Computed values

Li2Zn2AsP (P-4m2) was studied in LAK (remark: doubtful: it includes the strain energy of another functional's geometry), where its energy relative to the composition-weighted average of LiZnP and LiZnAs in their F-43m forms equals 3.578 meV/atom.

Li4Zn4AsP3 (P-43m) was studied in HSEsol (remark: doubtful: it includes the strain energy of another functional's geometry), where its energy relative to the composition-weighted average of LiZnP and LiZnAs in their F-43m forms equals 2.731 meV/atom.